Relaxed structures from a DFT study of the reaction O-H* + SiI4 → O-SiI3* + HI (first ligand exchange) on hydroxylated monoclinic HfO2(-111), with 2.3 terminal OH and 2.3 bridging OH per nm²

They can include metastable forms, forms that only their symmetry keeps from distorting, and reference structures, such as a clean host or a free molecule. Many lattices were held, and may come from another functional. Learned potentials proposed many of the starting structures, and made any amorphous part.

A slab (12 H, 36 Hf, 4 I, 78 O and 1 Si atoms), relaxed in r2SCAN+rVV10 with the first 45 atoms held:
131
Lattice="11.8704 0 0 -4.9449 11.0328 0 0 0 27.5" pbc="T T F"
H 5.751 0.775 6.004
H 0.148 4.439 6
H 6.411 8.122 6.001
O 6.536 0.742 6.556
O 0.933 4.409 6.553
O 7.196 8.091 6.554
H 7.313 2.317 6.789
H 1.708 5.995 6.787
H -3.897 9.674 6.787
O 7.827 3.063 7.194
O 2.221 6.74 7.193
O -3.384 10.418 7.194
O 10.59 0.437 7.717
O 4.985 4.115 7.717
O -0.62 7.793 7.717
O 4.18 0.523 7.891
O -1.425 4.201 7.891
O 4.84 7.878 7.891
O 1.743 1.992 8.309
Hf 9.5 2.307 8.263
O 8.008 5.67 8.308
Hf 3.895 5.984 8.263
O 2.403 9.348 8.307
Hf -1.71 9.662 8.263
Hf 6.26 0.164 8.485
O 8.253 0.694 8.528
Hf 3.756 2.563 8.468
Hf 0.655 3.841 8.484
O 2.648 4.372 8.528
Hf -1.849 6.241 8.467
Hf 6.92 7.519 8.484
O -2.957 8.05 8.527
Hf 4.416 9.918 8.467
Hf 0.508 0.409 8.787
Hf 6.774 4.087 8.787
Hf 1.168 7.764 8.787
O 5.817 2.115 9.188
O 0.213 5.793 9.187
O 6.478 9.47 9.187
O -0.555 2.245 9.378
O 5.71 5.923 9.378
O 0.105 9.6 9.378
O 8.502 3.201 9.728
O 2.897 6.879 9.728
O -2.708 10.556 9.728
O 3.705 2.767 10.431
O -1.909 6.446 10.432
O 4.366 10.13 10.441
O 6.616 0.148 10.799
O 1.007 3.828 10.771
O 7.272 7.524 10.797
O 0.209 0.292 10.944
O 6.471 3.976 10.937
O 0.858 7.657 10.94
Hf 5.501 1.98 11.294
Hf -0.112 5.653 11.286
Hf 6.135 9.345 11.303
Hf -0.268 2.281 11.533
Hf 5.994 5.962 11.542
O 4.226 0.415 11.596
O -1.387 4.089 11.589
O 4.88 7.766 11.601
Hf 0.384 9.64 11.578
O 9.631 1.673 11.69
Hf 8.511 3.487 11.749
O 4.026 5.363 11.676
Hf 2.898 7.172 11.75
O -1.601 9.038 11.68
Hf -2.681 10.866 11.745
Hf 8.369 0.11 12.009
Hf 2.757 3.802 11.97
Hf -2.847 7.46 11.977
O 1.775 1.805 12.331
O 8.027 5.47 12.34
O 2.417 9.154 12.345
O 7.239 1.947 12.51
O 1.623 5.626 12.485
O -3.972 9.32 12.544
O 4.55 3.002 12.837
O -1.071 6.672 12.836
O 5.203 10.303 12.887
O -0.266 2.586 13.546
O 6.005 6.261 13.581
O 0.332 9.881 13.616
O 8.803 3.539 13.909
O 3.192 7.168 13.894
O -2.362 10.903 13.924
O 2.431 3.685 14.055
O -3.203 7.334 14.077
O 3.09 11.017 14.093
Hf 1.476 1.716 14.473
Hf 7.743 5.35 14.486
Hf 2.105 9.028 14.473
O -0.018 5.077 14.733
Hf -3.618 9.34 14.664
O 5.588 1.398 14.785
Hf 7.595 1.925 14.808
Hf 4.491 3.229 14.8
Hf 1.976 5.607 14.797
Hf -1.121 6.88 14.801
O 0.238 0.124 14.874
O 6.329 8.752 14.928
Hf 5.145 10.573 14.888
Hf -1.258 3.473 15.022
O 6.508 3.77 14.962
Hf 4.988 7.147 15.043
O 0.887 7.44 14.993
Hf -0.593 10.869 15.18
O 9.675 1.586 15.363
O 4.058 5.263 15.405
O -1.641 8.871 15.412
O 3.246 1.72 15.528
O 3.909 8.958 15.483
O -2.355 5.344 15.573
O 0.421 2.717 16.05
O 1.193 10.059 16.039
O 6.654 6.297 16.11
H 0.941 3.455 16.479
H 1.687 10.782 16.506
O 7.361 1.342 16.734
O 1.697 4.98 16.712
H 7.118 6.769 16.809
H -2.556 9.295 16.923
O -3.511 9.573 16.968
H 8.147 1.304 17.289
H 2.472 4.934 17.28
I 5.479 10.066 18.049
I -0.951 10.814 18.267
Si -3.823 10.334 18.451
I 0.921 1.632 19.243
I -3.56 8.698 20.256

A slab (11 H, 36 Hf, 3 I, 78 O and 1 Si atoms), relaxed in r2SCAN+rVV10 with the first 45 atoms held:
129
Lattice="11.8704 0 0 -4.9449 11.0328 0 0 0 27.5" pbc="T T F"
H 5.751 0.775 6.004
H 0.148 4.439 6
H 6.411 8.122 6.001
O 6.536 0.742 6.556
O 0.933 4.409 6.553
O 7.196 8.091 6.554
H 7.313 2.317 6.789
H 1.708 5.995 6.787
H -3.897 9.674 6.787
O 7.827 3.063 7.194
O 2.221 6.74 7.193
O -3.384 10.418 7.194
O 10.59 0.437 7.717
O 4.985 4.115 7.717
O -0.62 7.793 7.717
O 4.18 0.523 7.891
O -1.425 4.201 7.891
O 4.84 7.878 7.891
O 1.743 1.992 8.309
Hf 9.5 2.307 8.263
O 8.008 5.67 8.308
Hf 3.895 5.984 8.263
O 2.403 9.348 8.307
Hf -1.71 9.662 8.263
Hf 6.26 0.164 8.485
O 8.253 0.694 8.528
Hf 3.756 2.563 8.468
Hf 0.655 3.841 8.484
O 2.648 4.372 8.528
Hf -1.849 6.241 8.467
Hf 6.92 7.519 8.484
O -2.957 8.05 8.527
Hf 4.416 9.918 8.467
Hf 0.508 0.409 8.787
Hf 6.774 4.087 8.787
Hf 1.168 7.764 8.787
O 5.817 2.115 9.188
O 0.213 5.793 9.187
O 6.478 9.47 9.187
O -0.555 2.245 9.378
O 5.71 5.923 9.378
O 0.105 9.6 9.378
O 8.502 3.201 9.728
O 2.897 6.879 9.728
O -2.708 10.556 9.728
O 3.701 2.766 10.433
O -1.907 6.445 10.433
O 4.361 10.123 10.441
O 6.615 0.149 10.789
O 1.004 3.828 10.779
O 7.271 7.514 10.79
O 0.207 0.294 10.941
O 6.471 3.973 10.937
O 0.864 7.657 10.938
Hf 5.496 1.978 11.292
Hf -0.114 5.655 11.292
Hf 6.143 9.341 11.303
Hf -0.27 2.278 11.541
Hf 5.996 5.957 11.541
O 4.223 0.414 11.601
O -1.382 4.089 11.612
O 4.884 7.77 11.621
Hf 0.391 9.638 11.556
O 9.625 1.679 11.676
O 4.019 5.364 11.672
O -1.59 9.039 11.683
Hf -2.692 10.859 11.747
Hf 8.511 3.488 11.751
Hf 2.901 7.175 11.752
Hf 8.364 0.113 12.003
Hf 2.754 3.8 11.976
Hf -2.849 7.464 11.98
O 1.767 1.802 12.342
O 8.032 5.47 12.342
O 2.423 9.153 12.357
O 7.237 1.944 12.51
O 1.628 5.631 12.494
O -3.969 9.308 12.523
O 4.551 3.01 12.833
O -1.065 6.679 12.839
O 5.21 10.357 12.868
O -0.28 2.536 13.57
O 5.986 6.206 13.572
O 0.38 9.917 13.586
O 8.796 3.527 13.913
O 3.187 7.198 13.911
O -2.402 10.899 13.912
O 2.421 3.671 14.063
O -3.202 7.317 14.081
O 3.087 11.009 14.099
Hf 1.467 1.696 14.496
Hf 7.734 5.348 14.495
Hf 2.115 9.04 14.508
O -0.015 5.067 14.728
Hf -3.606 9.291 14.723
O 5.59 1.395 14.757
Hf 7.585 1.925 14.804
Hf 4.492 3.224 14.794
Hf 1.977 5.606 14.794
Hf -1.121 6.884 14.805
O 6.261 8.744 14.757
Hf 5.151 10.563 14.856
O 0.262 0.083 14.986
Hf -1.264 3.469 15.032
O 6.507 3.769 14.997
Hf 4.993 7.148 15.022
O 0.892 7.447 14.996
Hf -0.611 10.835 15.077
O -1.561 8.909 15.314
O 9.659 1.58 15.39
O 4.051 5.253 15.396
O 3.261 1.701 15.532
O -2.349 5.332 15.567
O 3.913 8.995 15.558
O 0.416 2.713 16.085
O 6.663 6.358 16.096
O 1.082 10.063 16.099
H 0.933 3.464 16.491
H 7.195 7.055 16.527
H 1.598 10.807 16.512
O 7.309 1.334 16.736
O 1.693 4.998 16.717
O -3.835 8.736 16.739
H 8.101 1.308 17.28
H 2.477 4.963 17.272
Si -3.892 9.431 18.151
I 5.865 10.726 18.285
I -1.965 10.956 18.403
I 8.001 7.807 19.96

A slab (11 H, 36 Hf, 3 I, 78 O and 1 Si atoms), relaxed in r2SCAN+rVV10 with the first 45 atoms held:
129
Lattice="11.8704 0 0 -4.9449 11.0328 0 0 0 27.5" pbc="T T F"
H 5.751 0.775 6.004
H 0.148 4.439 6
H 6.411 8.122 6.001
O 6.536 0.742 6.556
O 0.933 4.409 6.553
O 7.196 8.091 6.554
H 7.313 2.317 6.789
H 1.708 5.995 6.787
H -3.897 9.674 6.787
O 7.827 3.063 7.194
O 2.221 6.74 7.193
O -3.384 10.418 7.194
O 10.59 0.437 7.717
O 4.985 4.115 7.717
O -0.62 7.793 7.717
O 4.18 0.523 7.891
O -1.425 4.201 7.891
O 4.84 7.878 7.891
O 1.743 1.992 8.309
Hf 9.5 2.307 8.263
O 8.008 5.67 8.308
Hf 3.895 5.984 8.263
O 2.403 9.348 8.307
Hf -1.71 9.662 8.263
Hf 6.26 0.164 8.485
O 8.253 0.694 8.528
Hf 3.756 2.563 8.468
Hf 0.655 3.841 8.484
O 2.648 4.372 8.528
Hf -1.849 6.241 8.467
Hf 6.92 7.519 8.484
O -2.957 8.05 8.527
Hf 4.416 9.918 8.467
Hf 0.508 0.409 8.787
Hf 6.774 4.087 8.787
Hf 1.168 7.764 8.787
O 5.817 2.115 9.188
O 0.213 5.793 9.187
O 6.478 9.47 9.187
O -0.555 2.245 9.378
O 5.71 5.923 9.378
O 0.105 9.6 9.378
O 8.502 3.201 9.728
O 2.897 6.879 9.728
O -2.708 10.556 9.728
O 3.695 2.751 10.431
O -1.907 6.445 10.437
O 4.358 10.119 10.434
O 6.601 0.143 10.785
O 1.005 3.82 10.782
O 7.279 7.508 10.793
O 0.208 0.292 10.938
O 6.477 3.983 10.938
O 0.864 7.66 10.94
Hf 5.494 1.976 11.288
Hf -0.118 5.658 11.299
Hf 6.15 9.334 11.291
Hf -0.27 2.273 11.535
Hf 5.998 5.964 11.539
O 4.227 0.41 11.641
O -1.381 4.085 11.608
O 4.882 7.774 11.605
Hf 0.382 9.634 11.584
O 9.623 1.68 11.663
O 4.019 5.37 11.664
Hf 2.9 7.182 11.746
O -1.591 9.03 11.671
Hf 8.512 3.491 11.751
Hf -2.69 10.841 11.755
Hf 8.355 0.123 11.976
Hf 2.757 3.805 11.961
Hf -2.83 7.458 12.002
O 1.775 1.777 12.356
O 8.04 5.478 12.366
O 2.406 9.166 12.357
O 7.23 1.944 12.491
O 1.634 5.636 12.485
O -3.975 9.303 12.516
O 4.559 3.029 12.817
O 5.201 10.363 12.838
O -1.052 6.658 12.857
O -0.283 2.528 13.56
O 5.995 6.238 13.569
O 0.299 9.835 13.644
O 8.792 3.488 13.897
O 3.209 7.203 13.9
O 2.417 3.684 14.034
O -2.379 10.832 13.973
O -3.109 7.369 14.121
O 3.081 11.022 14.072
Hf 1.461 1.689 14.49
Hf 7.725 5.348 14.495
Hf 2.106 9.037 14.494
O 5.591 1.414 14.743
O -0.009 5.046 14.736
O 6.242 8.76 14.724
Hf 7.592 1.927 14.806
Hf 4.492 3.26 14.77
Hf 1.994 5.604 14.772
Hf -3.678 9.304 14.756
Hf 5.124 10.572 14.804
Hf -1.085 6.804 14.871
O 0.907 7.428 14.936
O 0.223 0.101 14.978
Hf -1.272 3.436 15.03
O 6.511 3.779 14.98
Hf 4.992 7.157 15.032
Hf -0.585 10.919 15.151
O 9.661 1.56 15.4
O 4.061 5.263 15.377
O 3.258 1.757 15.476
O 9.506 5.261 15.516
O 3.921 9.011 15.553
O -1.611 8.941 15.752
O 0.424 2.704 16.07
O 6.675 6.381 16.08
O 1.16 10.071 16.056
H 0.946 3.454 16.475
H 1.654 10.776 16.543
H 7.181 7.074 16.561
O 7.311 1.381 16.735
O 1.736 4.953 16.686
O -3.809 8.696 16.708
H 8.066 1.389 17.33
H 2.514 4.917 17.251
Si -2.343 8.765 17.421
I -0.688 6.886 17.909
I -1.337 11.021 18.1
I -3.467 8.485 19.77

A slab (11 H, 36 Hf, 3 I, 78 O and 1 Si atoms), relaxed in r2SCAN+rVV10 with the first 45 atoms held:
129
Lattice="11.8704 0 0 -4.9449 11.0328 0 0 0 27.5" pbc="T T F"
H 5.751 0.775 6.004
H 0.148 4.439 6
H 6.411 8.122 6.001
O 6.536 0.742 6.556
O 0.933 4.409 6.553
O 7.196 8.091 6.554
H 7.313 2.317 6.789
H 1.708 5.995 6.787
H -3.897 9.674 6.787
O 7.827 3.063 7.194
O 2.221 6.74 7.193
O -3.384 10.418 7.194
O 10.59 0.437 7.717
O 4.985 4.115 7.717
O -0.62 7.793 7.717
O 4.18 0.523 7.891
O -1.425 4.201 7.891
O 4.84 7.878 7.891
O 1.743 1.992 8.309
Hf 9.5 2.307 8.263
O 8.008 5.67 8.308
Hf 3.895 5.984 8.263
O 2.403 9.348 8.307
Hf -1.71 9.662 8.263
Hf 6.26 0.164 8.485
O 8.253 0.694 8.528
Hf 3.756 2.563 8.468
Hf 0.655 3.841 8.484
O 2.648 4.372 8.528
Hf -1.849 6.241 8.467
Hf 6.92 7.519 8.484
O -2.957 8.05 8.527
Hf 4.416 9.918 8.467
Hf 0.508 0.409 8.787
Hf 6.774 4.087 8.787
Hf 1.168 7.764 8.787
O 5.817 2.115 9.188
O 0.213 5.793 9.187
O 6.478 9.47 9.187
O -0.555 2.245 9.378
O 5.71 5.923 9.378
O 0.105 9.6 9.378
O 8.502 3.201 9.728
O 2.897 6.879 9.728
O -2.708 10.556 9.728
O 3.695 2.754 10.432
O -1.905 6.445 10.438
O 4.356 10.119 10.433
O 6.6 0.143 10.785
O 1.007 3.819 10.783
O 7.28 7.507 10.792
O 0.208 0.291 10.937
O 6.477 3.983 10.939
O 0.864 7.66 10.94
Hf 5.492 1.976 11.288
Hf -0.115 5.657 11.299
Hf 6.149 9.334 11.29
Hf -0.269 2.272 11.534
Hf 5.998 5.965 11.538
O 4.228 0.408 11.645
O -1.379 4.085 11.608
O 4.88 7.774 11.601
Hf 0.382 9.633 11.584
O 9.623 1.68 11.66
Hf 8.512 3.491 11.75
O 4.021 5.371 11.673
Hf 2.899 7.183 11.747
O -1.591 9.028 11.668
Hf -2.689 10.837 11.752
Hf 8.355 0.123 11.975
Hf 2.756 3.807 11.969
Hf -2.831 7.456 12.002
O 1.778 1.773 12.354
O 8.047 5.477 12.364
O 2.402 9.169 12.358
O 7.231 1.944 12.49
O 1.634 5.637 12.485
O -3.975 9.302 12.512
O 4.554 3.023 12.819
O 5.2 10.365 12.835
O -1.048 6.659 12.862
O -0.281 2.526 13.56
O 6.016 6.262 13.561
O 0.293 9.817 13.65
O 8.8 3.487 13.894
O 3.198 7.218 13.903
O 2.403 3.675 14.045
O -2.377 10.822 13.97
O -3.103 7.373 14.124
O 3.082 11.021 14.073
Hf 1.469 1.682 14.481
Hf 7.725 5.349 14.493
Hf 2.106 9.035 14.5
O 5.599 1.405 14.741
O -0.01 5.047 14.744
O 6.238 8.763 14.709
Hf -3.686 9.306 14.747
Hf 7.597 1.926 14.806
Hf 4.494 3.254 14.773
Hf 2.01 5.604 14.785
Hf 5.122 10.572 14.802
Hf -1.081 6.801 14.871
O 0.221 0.104 14.971
Hf -1.27 3.436 15.024
O 6.519 3.775 14.972
Hf 4.992 7.156 15.027
O 0.906 7.423 14.976
Hf -0.58 10.918 15.152
O 4.095 5.249 15.285
O 9.666 1.563 15.404
O 3.26 1.742 15.471
O 9.506 5.261 15.516
O 3.925 9.014 15.555
O -1.618 8.94 15.784
O 0.44 2.706 16.073
O 6.673 6.382 16.078
O 1.162 10.071 16.061
H 0.997 3.416 16.474
H 1.658 10.78 16.544
H 7.172 7.07 16.568
O 7.314 1.376 16.734
O 1.89 5.065 16.715
O -3.839 8.738 16.707
H 8.067 1.384 17.332
H 1.211 5.428 17.296
Si -2.379 8.823 17.422
I -0.828 6.853 18.006
I 3.636 0.005 18.106
I -3.521 8.597 19.77

A slab (11 H, 36 Hf, 3 I, 78 O and 1 Si atoms), relaxed in r2SCAN+rVV10 with the first 45 atoms held:
129
Lattice="11.8704 0 0 -4.9449 11.0328 0 0 0 27.5" pbc="T T F"
H 5.751 0.775 6.004
H 0.148 4.439 6
H 6.411 8.122 6.001
O 6.536 0.742 6.556
O 0.933 4.409 6.553
O 7.196 8.091 6.554
H 7.313 2.317 6.789
H 1.708 5.995 6.787
H -3.897 9.674 6.787
O 7.827 3.063 7.194
O 2.221 6.74 7.193
O -3.384 10.418 7.194
O 10.59 0.437 7.717
O 4.985 4.115 7.717
O -0.62 7.793 7.717
O 4.18 0.523 7.891
O -1.425 4.201 7.891
O 4.84 7.878 7.891
O 1.743 1.992 8.309
Hf 9.5 2.307 8.263
O 8.008 5.67 8.308
Hf 3.895 5.984 8.263
O 2.403 9.348 8.307
Hf -1.71 9.662 8.263
Hf 6.26 0.164 8.485
O 8.253 0.694 8.528
Hf 3.756 2.563 8.468
Hf 0.655 3.841 8.484
O 2.648 4.372 8.528
Hf -1.849 6.241 8.467
Hf 6.92 7.519 8.484
O -2.957 8.05 8.527
Hf 4.416 9.918 8.467
Hf 0.508 0.409 8.787
Hf 6.774 4.087 8.787
Hf 1.168 7.764 8.787
O 5.817 2.116 9.188
O 0.213 5.793 9.187
O 6.478 9.47 9.187
O -0.556 2.245 9.378
O 5.71 5.923 9.378
O 0.104 9.6 9.378
O 8.502 3.201 9.728
O 2.897 6.879 9.728
O -2.708 10.556 9.728
O 3.7 2.765 10.433
O -1.907 6.444 10.433
O 4.362 10.123 10.441
O 6.615 0.148 10.788
O 1.004 3.828 10.778
O 7.27 7.514 10.79
O 0.207 0.294 10.941
O 6.471 3.973 10.937
O 0.864 7.657 10.938
Hf 5.496 1.978 11.292
Hf -0.114 5.655 11.292
Hf 6.142 9.341 11.303
Hf -0.27 2.278 11.541
Hf 5.995 5.957 11.541
O 4.223 0.414 11.601
O -1.382 4.089 11.611
O 4.884 7.769 11.62
Hf 0.39 9.638 11.556
O 9.624 1.678 11.676
O 4.018 5.364 11.671
O -1.59 9.039 11.683
Hf -2.692 10.858 11.746
Hf 8.511 3.488 11.751
Hf 2.901 7.175 11.752
Hf 8.363 0.112 12.002
Hf 2.754 3.8 11.976
Hf -2.849 7.464 11.98
O 1.767 1.802 12.342
O 8.032 5.469 12.342
O 2.423 9.153 12.357
O 7.237 1.944 12.51
O 1.628 5.63 12.494
O -3.969 9.308 12.523
O 4.55 3.01 12.833
O -1.066 6.678 12.839
O 5.21 10.358 12.867
O -0.28 2.536 13.569
O 5.985 6.206 13.572
O 0.379 9.917 13.586
O 8.796 3.527 13.913
O 3.187 7.198 13.911
O -2.402 10.898 13.912
O 2.421 3.67 14.064
O -3.203 7.317 14.081
O 3.087 11.008 14.099
Hf 1.467 1.696 14.496
Hf 7.733 5.348 14.495
Hf 2.115 9.04 14.508
O -0.015 5.067 14.727
Hf -3.606 9.291 14.723
O 5.589 1.394 14.755
Hf 7.584 1.925 14.804
Hf 4.492 3.224 14.794
Hf 1.977 5.606 14.794
Hf -1.121 6.883 14.805
O 6.26 8.744 14.756
Hf 5.151 10.563 14.855
O 0.261 0.083 14.985
Hf -1.264 3.469 15.032
O 6.506 3.769 14.997
Hf 4.992 7.148 15.022
O 0.892 7.447 14.995
Hf -0.612 10.834 15.077
O -1.561 8.909 15.313
O 9.658 1.58 15.39
O 4.051 5.253 15.395
O 3.26 1.7 15.533
O -2.35 5.332 15.567
O 3.912 8.995 15.557
O 0.415 2.713 16.085
O 6.663 6.358 16.096
O 1.081 10.062 16.099
H 0.932 3.464 16.491
H 7.194 7.055 16.528
H 1.597 10.807 16.512
O 7.307 1.333 16.735
O 1.691 4.998 16.716
O -3.837 8.738 16.739
H 8.1 1.306 17.28
H 2.475 4.961 17.272
Si -3.897 9.431 18.151
I 5.862 10.731 18.281
I -1.969 10.954 18.408
I 7.988 7.802 19.955
